Calculated properties

## K$_2$EuI$_4$ (Pbam)
r2SCAN+rVV10 results
calculated minimum vertical gap between the valence and conduction bands: 1.40 eV
calculated E$_{gap}$ with SO coupling: 1.11 eV

## Hf$_2$FeCo$_3$ (R$\bar{3}$m)
r2SCAN meta-GGA results
ratio of absorption cross-section to particle volume for a small sphere suspended in water at wavelengths of 400 to 700 nm: 11 μm²/μm³
ratio of absorption cross-section to particle volume for a small sphere suspended in water at wavelengths of 700 to 1350 nm: 3.5 μm²/μm³

## BaAgAsS$_3$ (C2/m)
r2SCAN+rVV10 results
As–S nearest-neighbor distance: 2.18 angstrom
Ag–S nearest-neighbor distance: 2.49 angstrom
Ba–S nearest-neighbor distance: 3.10 angstrom

## C$_8$H$_{16}$CuN$_8$Pt (P$\bar{1}$)
r2SCAN+rVV10 results
heat of formation: -0.10 eV per atom

## CaY2ScS4 (P2/m)
r2SCAN meta-GGA results
mean Ca Bader volume: 12.4 Å3
mean Y Bader volume: 15.2 Å3
mean Sc Bader volume: 11.6 Å3
mean S Bader volume: 27.5 Å3

## Ag5Au3S4 (P1)
r2SCAN meta-GGA results
Bader partial charge averaged over Ag sites: 0.41 e
Bader partial charge averaged over Au sites: 0.06 e
Bader partial charge averaged over S sites: -0.55 e

## monoclinic UTl2Br4F2 (C2/m)
r2SCAN+U results
U spin moment magnitude (with SOC): 1.49 μB
net spin moment with SOC: 1.90 μB per formula unit

## CrRu$_2$Zn (P4/mmm)
r2SCAN meta-GGA results
Bader partial charge averaged over Cr sites: 0.87 e
Bader partial charge averaged over Ru sites: -0.58 e
Bader partial charge averaged over Zn sites: 0.29 e